DFT results

a-HfO2 with an areal fluorine density of 6.7×10¹⁴ cm⁻², reaction Hf(C2H5)* + F* + C2H6(g) → Hf(C2H5)2* + HF(g) at a top Hf atom (originally bonded to 5 F and 1 O), 1.19 nm² cell by RPBE//r²SCAN+rVV10 (remark: not checked against measurements; a state may be metastable; one patch of a glass that a learned potential made; the surface is metastable, as it has a lower form) => reaction energy of the ligand uptake step 3.04 eV
α-AlF3(01-12) with one extra AlF3 formula unit, reaction AlI2* + F* + SiI4(g) → AlI3* + SiFI3(g) at the added Al atom (originally bonded to 5 F), 1.92 nm² cell by rev-vdW-DF2//r²SCAN+rVV10 (remark: not checked against measurements; a state may be metastable) => reaction energy of the ligand uptake step 0.06 eV
HfF4(100) with a single extra HfF4 formula unit, reaction Hf(acac)* + F* + Hacac(g) → Hf(acac)2* + HF(g) at the added Hf atom (originally bonded to 6 F), 1.52 nm² cell by ωB97M-V//r²SCAN+rVV10 (remark: not checked against measurements) => reaction energy of the ligand uptake step -0.66 eV
a-Al2O3 surface, no adsorbates, reaction Al(OCH3)* + CH3OH(g) → Al(OCH3)2* + H* (on O) at a top Al atom (originally bonded to 3 O), 1.11 nm² cell by HSE06-D3(BJ)//r²SCAN+rVV10 (remark: not checked against measurements; one patch of a glass that a learned potential made) => reaction energy of the ligand uptake step -2.45 eV
β-ZrF4(-111) surface, reaction Zr* + F* + CH4(g) → Zr(CH3)* + HF(g) at a top Zr atom (originally bonded to 6 F), 1.80 nm² cell by r²SCAN+rVV10 (remark: not checked against measurements) => reaction energy of the ligand uptake step 2.50 eV